DFT results

* clean (0001) surface of ruthenium, reaction [C5H7O2]* + Ru(tmm)(CO)3 → [C5H7O2]Ru(tmm)(CO)2* + CO (Ru(tmm)(CO)3 = tricarbonyl(trimethylenemethane)ruthenium) at a full inhibitor layer of acetylacetone (enol) (bound by Hacac → C5H7O2* + ½ H2; 2.5 per nm²), less one molecule per cell,, supercell area of 1.57 nm²: r²SCAN+rVV10 (remark: not checked against measurements; a higher saddle may lie on the way; the top may be a constrained point on the way into the layer) apparent activation energy relative to the separated reactants -0.22 eV
* bare TiN(100) surface, reaction [C8H17O3P]H* + Ru(EtCp)2 → [C8H17O3P]Ru(EtCp)* + EtCpH (Ru(EtCp)2 = bis(ethylcyclopentadienyl)ruthenium) at a full inhibitor layer of octylphosphonic acid (bound by OctPO3H2 → PC8H18O3* + ½ H2; 5.0 per nm²), supercell area of 1.78 nm²: r²SCAN+rVV10 (remark: not checked against measurements; from a constrained structure, not a true saddle) apparent activation energy relative to the separated reactants 7.71 eV
* non-crystalline HfO2 with 6.7 surface OH groups per square nanometer, reaction O-[C6H12BO2]* + HfCl4 → O-HfCl3* + [C6H12BO2]Cl at a full inhibitor layer of pinacolborane (bound by HBpin + H* → BC6H12O2* + H2; 3.3 per nm²), supercell area of 1.19 nm²: r²SCAN+rVV10 (remark: not checked against measurements; a surface atom is drawn up, over an unknown barrier; an unconfirmed saddle; includes a rearrangement of the surface; one patch of a glass that a learned potential made; other bonds change too; the top may be a constrained point on the way into the layer) apparent activation energy relative to the separated reactants 1.06 eV, surface reaction barrier starting from the adsorbed state 1.50 eV
* clean (110) surface of tungsten, reaction MoO2(acac)2 → C10H13MoO6* + H* (by C-H scission; MoO2(acac)2 = bis(acetylacetonato)dioxomolybdenum) at a full inhibitor layer of acetylacetone (enol) (bound by Hacac → C5H7O2* + ½ H2; 2.7 per nm²), less one molecule per cell,, supercell area of 1.48 nm²: rev-vdW-DF2//r²SCAN+rVV10 (remark: not checked against measurements) apparent activation energy relative to the separated reactants -3.61 eV, surface reaction barrier starting from the adsorbed state 0.50 eV, shift of the transition-state energy by the inhibitor, inhibited less uninhibited surface, each at its best site 1.81 eV, final-state energy with products adsorbed, relative to reactants at infinite separation -4.15 eV
* clean (111) surface of copper, reaction [C2H3O2]* + HfCpCl3 → Cl* + [C2H3O2]Hf(C5H5)Cl2* (HfCpCl3 = trichloro(cyclopentadienyl)hafnium) at a full inhibitor layer of acetic acid (bound by AcOH → C2H3O2* + ½ H2; 6.7 per nm²), supercell area of 1.48 nm²: rev-vdW-DF2//r²SCAN+rVV10 (remark: not checked against measurements) apparent activation energy relative to the separated reactants 0.73 eV, surface reaction barrier starting from the adsorbed state 1.10 eV, final-state energy with products adsorbed, relative to reactants at infinite separation -0.65 eV
* amorphous SiO2 with 4.1 OH per nm², reaction [C6H5O3P]H* + Ru(EtCp)2 → [C6H5O3P]Ru(EtCp)* + EtCpH (Ru(EtCp)2 = bis(ethylcyclopentadienyl)ruthenium) at a full inhibitor layer of phenylphosphonic acid (bound by PhPO3H2 + OH* → PC6H6O3* + H2O; 3.4 per nm²), less one molecule per cell,, 1.45 nm² cell: ωB97M-V//r²SCAN+rVV10 (remark: not checked against measurements; an unconfirmed saddle; one patch of a glass that a learned potential made; the slab has a lower form) apparent activation energy relative to the separated reactants 1.89 eV, surface reaction barrier starting from the adsorbed state 2.88 eV